{"formula": "CrFeCoRu", "sg": "I-4m2", "case": "m/n superlattice, m = 3, n = 3", "xc": "MACE-MPA-0 (machine-learned potential)", "formation energy from the elements [eV atom⁻¹]": 0.09}
{"formula": "PtIn₂", "sg": "Fm-3m", "xc": "HSE", "remark": "doubtful: it includes the strain energy of another functional's geometry", "formation energy from the elements [eV atom⁻¹]": -0.63}
{"formula": "ZrPdGa", "sg": "P6₃/mmc", "xc": "HSE", "volume per atom [Å^3/atom]": 17.0}
{"formula": "RuB", "sg": "P-6m2", "xc": "AM05", "DOS near E_F (about ±0.4 eV) [states/eV per atom]": 0.294}
{"formula": "Fe₂CoAl₂Ga₂", "sg": "Cmm2", "case": "m/n superlattice, m = 2, n = 2", "xc": "r²SCAN", "formation energy from the elements [eV atom⁻¹]": -0.11}
{"formula": "W₂Pt₂AlCu", "sg": "P4mm", "case": "m/n superlattice, m = 1, n = 1", "xc": "MACE-MPA-0 (machine-learned potential)", "bulk elastic modulus [GPa]": 192}
{"formula": "CuAl", "sg": "Pm-3m", "xc": "GGA-PBEsol", "DOS near E_F (about ±0.4 eV) [states/eV per atom]": 0.324}
{"formula": "Co₃Ni₃Pt₂", "sg": "Pmmm", "case": "m/n superlattice, m = 1, n = 1", "xc": "DFT-LDA", "formation energy from the elements [eV atom⁻¹]": -0.04}
{"formula": "Ba₄SeSTe₂", "sg": "Pmm2", "xc": "GGA-PBEsol", "formation energy from the elements [eV atom⁻¹]": -1.91}
{"formula": "Ti2Ta2C3", "sg": "C2/m", "xc": "DFT-LDA", "calculated bandgap energy [eV]": 0.00}
{"formula": "BaPtGaGe₂", "sg": "I4mm", "xc": "DFT-LDA", "remark": "doubtful: it includes the strain energy of another functional's geometry", "formation energy from the elements [eV atom⁻¹]": -0.71}
{"formula": "YZn₂Al₂", "sg": "P4/nmm", "xc": "PET-MAD-S 1.6 (machine-learned potential)", "Hill-averaged shear modulus G_H [GPa]": 42.71, "polycrystalline Young's modulus (Hill) [GPa]": 109.2, "single-crystal elastic constant C11 [GPa]": 140.5, "single-crystal elastic constant C12 [GPa]": 48.89, "single-crystal elastic constant C13 [GPa]": 58.98, "single-crystal elastic constant C33 [GPa]": 122.9}
{"formula": "SrMgBi", "sg": "I4/mmm", "xc": "GGA-PBEsol", "volume per atom [Å^3/atom]": 30.4}
{"formula": "hexagonal HfB₂", "xc": "optB88-vdW", "bulk elastic modulus [GPa]": 252, "experimental value": "bulk modulus 210 GPa (298 K, derived from measured Young's and shear moduli; common value for TiB2, ZrB2 and HfB2)"}
{"formula": "Pd₃Pt₃Cu₄", "sg": "P2/c", "case": "m/n superlattice, m = 2, n = 2", "xc": "MACE-MPA-0 (machine-learned potential)", "formation energy from the elements [eV atom⁻¹]": -0.05}
{"formula": "AlGaB₂N₃Sb", "sg": "R3m", "case": "m/n superlattice, m = 2, n = 2", "xc": "r²SCAN+rVV10", "volume per atom [Å^3/atom]": 11.5}
{"formula": "MgSnSi₂O₆", "case": "two-dimensional (2D) nanosheet", "xc": "HSE06+BSE", "binding energy of the lowest Q = 0 exciton [eV]": 1.886, "energy of the lowest optically active exciton [eV]": 2.914}
{"formula": "CaAuZn", "sg": "Pnma", "xc": "SevenNet-l3i5 (machine-learned potential)", "Hill-averaged shear modulus G_H [GPa]": 13.26, "polycrystalline Young's modulus (Hill) [GPa]": 36.80, "highest Gamma-point phonon wavenumber of the calculated cell [cm⁻¹]": 170.4, "Poisson's ratio from the Hill-averaged bulk and shear moduli": 0.388, "longitudinal acoustic velocity (polycrystalline average) [km s⁻¹]": 3.070, "speed of sound (shear waves, polycrystal) [km s⁻¹]": 1.316}
{"formula": "CsKAu₂Cl₈", "sg": "P-1", "case": "m/n superlattice, m = 2, n = 2", "xc": "r²SCAN", "remark": "doubtful", "m_e* [m_0]": 5.27}
{"formula": "La2AuZnGe2", "sg": "P-6m2", "xc": "PET-MAD-S 1.6 (machine-learned potential)", "volume per atom [Å^3/atom]": 23.6}
{"formula": "Ti2CuAl2", "sg": "I4mm", "xc": "GAM", "DOS near E_F (about ±0.4 eV) [states/eV per atom]": 0.713}
{"formula": "AgLaPd₂Al₂", "sg": "P-3m1", "xc": "r²SCAN", "formation energy from the elements [eV atom⁻¹]": -0.69}
{"formula": "LuScCu₂Si₂", "sg": "P-6m2", "case": "m/n superlattice, m = 2, n = 2", "xc": "r²SCAN", "DOS near E_F (about ±0.4 eV) [states/eV per atom]": 0.364}
{"formula": "Hf₂NiCu₃AlGa", "sg": "P3m1", "case": "m/n superlattice, m = 1, n = 1", "xc": "PET-OMat-S (machine-learned potential)", "volume per atom [Å^3/atom]": 15.0}